DFT results

crystal  symmetry  system  functional  surface energy σ [J m-2]
orthorhombic Al3Ru6Nb2Ti(001)  Immm  6.5 Å thick  r²SCAN  2.71